Computed values

r2SCAN+rVV10 gives a freestanding (001)-oriented antipolar Pbca ZrO2 thin film with a thickness of 6 cation layers (orientation given for a 10.1 × 5.3 × 5.1 Å bulk cell, each surface carrying 2 adsorbed HF per 53 Å²) (remark: not checked against measurements) a ⟨M–O⟩ bond length of 4-coordinated surface O atoms of 2.21 Å, an average Bader charge of surface O_4c of -1.35 e, a mean surface M–(μ_2-OH) distance of 2.19 Å and an average Bader charge on surface OH groups coordinated to 2 metal atoms of -0.68 e.
r2SCAN+rVV10 predicts that a Pca2_1 Hf0.5Zr0.5O2 (010) slab in vacuum (6 cation layers) (polar axis along c, alternating Hf and Zr planes, 3 H2O adsorbed per 27 Å² surface cell on each side) (remark: not checked against measurements; some molecules are loosely bound and turn easily; sensitive to the arrangement of H) has an average bond length of 4-fold coordinated O at the surface with the lower vacuum level of 2.17 Å, a mean Bader partial charge of O with cation coordination number 4 at the lower-vacuum-level termination of -1.34 e, a ⟨d(OH–cation)⟩ for OH bound to 1 cation (lower-vacuum-level surface) of 2.02 Å, a mean Bader charge on OH coordinated to 1 cation on the lower-vacuum-level side of -0.66 e, an average bond length d of OH with 2 cation neighbors on the lower-vacuum-level side of 2.15 Å and a mean q_Bader of OH bound to 2 cations (face with lower E_vac) of -0.68 e.